orthorhombic CaIn4Ni(110) surface in Cmcm, orthorhombic, film thickness 8.5 Å by HSE06 → calculated energy gap 0.00 eV
monoclinic AsSb2Te2 in C2/m, monoclinic by r2SCAN+D3(BJ) → volume 30.4 Å^3/atom
orthorhombic Al5CaNiPd(100) surface in Imm2, orthorhombic, film thickness 9.8 Å by HSE06 → electronic density of states near the Fermi level (within about 0.2 eV) 0.402 states/eV per atom
Bi3InSb2Te9, sheet by HISS (remark: doubtful) → E_vac − E_CBM 4.46 eV
hexagonal MnSbTi in P63/mmc, hexagonal by PBEsol → volume 15.9 Å^3/atom
orthorhombic Ga4InTe7 in Pmn21, orthorhombic by LDA → E_form -0.23 eV atom⁻¹
perovskite lanthanum titanium trioxide(100) surface in Pnma, orthorhombic, film thickness 11.2 Å by r2SCAN+D3(BJ)-ATM → specific surface energy 1.46 J m⁻²
rhombohedral MgO3Pt in R3c, rhombohedral by PBEsol (remark: doubtful) → low-frequency dielectric constant 12.2
rhombohedral Cd4SeTe4Zn in R3m, rhombohedral by Stillinger-Weber (force field) → G_Hill 21.68 GPa, E_VRH 56.38 GPa, c11 80.63 GPa, c12 33.38 GPa, c13 29.29 GPa, c33 78.34 GPa
Pb2CN2Br2 in C2/m by HSE06 → calculated energy gap 3.13 eV
tetragonal In2LaMgZn in I-4m2, tetragonal by HSE06 (remark: doubtful: it includes the strain energy of another functional's geometry) → E_form -0.43 eV atom⁻¹
wolframite indium tantalate in P2/c, monoclinic, Co dopant on a Ta site, 1 in every 4 substituted by r2SCAN+rVV10 (remark: doubtful: it includes the strain energy of another functional's geometry) → substitution energy 9.56 eV